Calculated properties

1. orthorhombic VCrO<sub>4</sub> [No. 63], Hf on the vanadium site (Hf<sub>V</sub>), 16.7% Hf: DFT (r2SCAN) net magnetic moment of the simulation cell (spin only) 17 μ_B, largest on-site spin moment 2.778 μ_B
2. trigonal ordered Sc<sub>0.5</sub>In<sub>0.5</sub>N [No. 164], neutral Sc monovacancy (VSc) (site 1 of 2), 36-atom cell: DFT (LDA) (remark: doubtful) net magnetic moment of the simulation cell (spin only) 1 μ_B
3. trigonal ZrSSe [No. 156], neutral S monovacancy (VS) (site 1 of 3), 36-atom cell: PBE+D3(BJ) (remark: doubtful: the moment doesn't fit the electron count, so bands are partly filled on this k-mesh) net magnetic moment of the simulation cell (spin only) 1.768 μ_B, largest on-site spin moment 0.182 μ_B
4. hexagonal MoSnS<sub>4</sub> [No. 187], neutral Sn self-interstitial (Sn<sub>i</sub>), 24-atom cell: DFT (LDA) (remark: doubtful) net magnetic moment of the simulation cell (spin only) 0.000 μ_B
5. LiInSnO4 [Pmc21], neutral Li vacancy, 28-atom cell: DFT (PBEsol) net magnetic moment of the simulation cell (spin only) 0.999 μ_B, largest on-site spin moment 0.413 μ_B
6. EuGaAl2As [P3m1], Si substituting for Al (7-fold site), 1 in 12: DFT (r2SCAN) net magnetic moment of the simulation cell (spin only) 42.34 μ_B, largest on-site spin moment 6.815 μ_B
7. tetragonal LaSi<sub>2</sub>TaO<sub>8</sub> [No. 119], In on the Si site (InSi) (site 2 of 2), 1 in 6: DFT (PBE) net magnetic moment of the simulation cell (spin only) 0.999 μ_B, largest on-site spin moment 0.163 μ_B
8. Ba2ScTaO6 [Pmm2], Cl substituting for O (site 1 of 5), 1 in 24: DFT (r2SCAN) (remark: doubtful) net magnetic moment of the simulation cell (spin only) 0.004 μ_B, largest on-site spin moment 0.000 μ_B
9. wurtzite AlN, neutral Al monovacancy (VAl), 36-atom cell: PBE+D3(BJ) net magnetic moment of the simulation cell (spin only) 3 μ_B, largest on-site spin moment 0.219 μ_B
10. trigonal TiSiC<sub>2</sub> [No. 156], neutral C monovacancy (VC) (next to 3 Si and 1 Ti), under -1.5% of biaxial strain in the (0001) plane (on the ordered crystal's own axes), 32-atom cell: AM05 (remark: doubtful) net magnetic moment of the simulation cell (spin only) 0.297 μ_B, largest on-site spin moment 0.034 μ_B
11. rhombohedral ordered Ga<sub>0.5</sub>Al<sub>0.5</sub>P [No. 160], Ge on the P site (GeP) (next to 3 Al and 1 Ga), under -2.4% of biaxial strain in the (0001) plane ({111} on the underlying cubic axes), 1 in 16: DFT (PBEsol) (remark: doubtful: the moment doesn't fit the electron count, so bands are partly filled on this k-mesh) net magnetic moment of the simulation cell (spin only) 0.557 μ_B, largest on-site spin moment 0.128 μ_B
12. Zn3Al2S6 [R3], P substituting for S (site 4 of 4), 4.17% P: DFT (r2SCAN) net magnetic moment of the simulation cell (spin only) 0.998 μ_B, largest on-site spin moment 0.182 μ_B
13. tetragonal Ni<sub>3</sub>Pt<sub>3</sub>CoMn [No. 115], neutral Pt-on-Co antisite defect (PtCo), 32-atom cell: DFT (LDA) (remark: doubtful) net magnetic moment of the simulation cell (spin only) 2.99 μ_B
14. SiSe2 [C2/c], P substituting for Se, 1 in 24: HSE06@PBE net magnetic moment of the simulation cell (spin only) 1 μ_B, largest on-site spin moment 0.242 μ_B
15. hexagonal HfC [No. 186], N on the C site (NC) (site 1 of 2), 25% N: DFT (PBE) (remark: doubtful) net magnetic moment of the simulation cell (spin only) 0.332 μ_B, largest on-site spin moment 0.060 μ_B
16. LuTlPI, S substituting for I in a sheet, 25% S: TPSS (remark: doubtful) net magnetic moment of the simulation cell (spin only) 0.000 μ_B, largest on-site spin moment 0.000 μ_B